[PBEsol+SOC] Cr2Cu2SbS6 in C2/m, No. 12: magnetization M = 0.45 Bohr magnetons per atom
[sX-LDA] Ga2SSeTe in Cc, No. 9, (0 1 0) facet, 10.3 Å thick layer: calculated direct band gap = 1.436 eV
[r²SCAN] LaCu2Sb2S2O4 in Fmmm, No. 69, Zn_Cu defect, 1 in every 6 substituted: DOS near EF (about ±0.4 eV) = 0.285 states/eV per atom
[PBEsol] Ca2Cu4Si3P in P4mm, neutral Cu vacancy (next to 2 P and 2 Si), 30-atom cell: DOS near EF (about ±0.4 eV) = 0.285 states/eV per atom
[HSE06] BaSrAgBi in F-43m, (110) surface, 11.5 Å film: surface formation energy = 0.45 J m⁻²
[r²SCAN] Pt2Cu intermetallic in P63/mmc, No. 194, (0001) facet, 13.2 Å thick layer: surface formation energy = 1.11 J m⁻²
[MS-PBEl] rubidium zinc phosphide RbZn4P3 in R-3m, No. 166, Sb_P defect (4-fold site), 1 in every 12 substituted: calculated largest Eg near the Fermi energy = 0.305 eV, calculated E_LUMO − E_HOMO = 0.305 eV
[r2SCAN+rVV10] Ta2Ni3 in P4/nmm, (110) surface, 8.9 Å film: work function Φ = 4.84 eV
[r²SCAN] MnCoNi6 intermetallic in C2/m, No. 12, V_Co[0] defect, 32-atom supercell: DOS near EF (about ±0.4 eV) = 0.864 states/eV per atom, spin polarisation in the vicinity of the Fermi level = -64.22 %, net magnetic moment of the simulation cell (spin only) = 37.45 μ_B, largest on-site spin moment = 3.624 μ_B
[vdW-DF2] SrAuAs in P-6m2, neutral Au-on-As antisite, 24-atom cell: DOS near EF (about ±0.4 eV) = 0.281 states/eV per atom
[r²SCAN] yttrium manganese iron germanide YMnFeGe2 in I-4m2, No. 119, (1 0 0) facet, 7.8 Å thick layer: mean nearest-neighbour distance = 2.531 Å, slab thickness between the outermost nuclei = 6.203 Å, minimum interatomic distance = 2.373 Å
[r²SCAN] Zr4CuC2N in R-3m, No. 166, C_N[0] defect, vs. pure elements, 32 atoms/cell: formation energy E_f = 1.74 eV
[PBEsol] Au4GeSb3 in Pm-3m: cell volume per atom = 21.8 Å^3/atom
[MS1] manganese aluminum (MnAl) in I41/amd, No. 141: DOS near EF (about ±0.2 eV) = 0.348 states/eV per atom, average Fermi velocity = 4.676 10⁵ m/s, spin polarisation in the vicinity of the Fermi level = -18.77 %, largest on-site spin moment = 3.002 μ_B; vs measured: MnAl (τ, P4/mmm): ordered moment 1.94 μB (for Mn)
[r²SCAN] Ti5Se4 in I4/m, Sr substituting for Ti (12-fold site), 1 in 15: energy of substitution = 3.77 eV
[LAK] Zr6PdSn2 intermetallic in P31m, No. 157: DOS near EF (about ±0.4 eV) = 0.832 states/eV per atom
[r2SCANh] CaCl2 in Pbcn, Sc substituting for Ca, 1 in 8 (remark: doubtful: the cell isn't fully relaxed): calculated largest Eg near the Fermi energy = 4.802 eV, calculated E_LUMO − E_HOMO = 1.701 eV, net magnetic moment of the simulation cell (spin only) = 1 μ_B, largest on-site spin moment = 0.767 μ_B; vs measured: undoped CaCl2 (Pnnm): band gap 10.5 eV (single crystal, XPS and quantum yield)
[HSEsol] barite-type barium chromate, (1 0 0) facet, 13.5 Å thick layer: conduction band minimum below the vacuum level = 2.67 eV
[HSE06] indium gallium aluminum arsenide In2Ga3AlAs6 in Pmm2, No. 25, In_Ga[0] defect (site 2 of 2), 48-atom supercell: calculated largest Eg near the Fermi energy = 0.988 eV, calculated E_LUMO − E_HOMO = 0.988 eV
[r2SCAN+D3(BJ)] KSnFBr2 in P21/m, No. 11, V_Br[0] defect (5-fold site), vs. pure elements, 30 atoms/cell: formation energy E_f = 3.23 eV
[r2SCAN+D3(BJ)] RhAsS in P213, (001) surface, 8.6 Å film: conduction band minimum below the vacuum level = 4.86 eV
[PBEsol] lanthanum zinc vanadium oxide La2ZnVO6 in R-3, No. 148, (11-20) facet, 8.4 Å thick layer: magnetization M = 0.10 Bohr magnetons per atom
[r2SCAN+D3(BJ)] In2SeS in Imm2, No. 44: hole effective mass mh* harmonically averaged over directions = 0.292 mₑ
[r²SCAN] potassium azide (KN3) in R-3m, No. 166, (11-20) facet, 10.3 Å thick layer: E_vac − E_VBM = 4.91 eV